Computed values

compound; system; method; remark; O K-edge σ_abs at peak 1 of 4 [Mb]; O K-edge XANES peak height (absolute cross section, 2nd of 4 peaks) [Mb]; O K-edge NEXAFS cross section at the 3rd of 4 maxima [Mb]; O K-edge XAS intensity at the top of peak 4 of 4 (as a cross section) [Mb]
InGaZnO₄ in the amorphous phase; O atom (neighbours Ga at 1.79 Å (which has 4 O), Zn at 1.90 Å (5 O), Zn at 2.05 Å (5 O)), undefected host, quenched structure no. 3, broadening width 1 eV, energies corrected to reproduce the experimental peak in ZnO; LAK with a full core hole on r²SCAN geometries; "not checked against measurements; a learned potential made the glass"; 0.88; 0.69; 0.43; 0.47